Task: estimate the r²SCAN+rVV10 result for tetragonal ZnFe₆Ge (P4/mmm) (remark: doubtful: it includes the strain energy of another functional's geometry).
Answer: formation energy -0.05 eV/atom

Q: What does DFT-LDA give for rhombohedral Y₂SSe₂ (R3m)?
A: The formation energy is -1.96 eV/atom.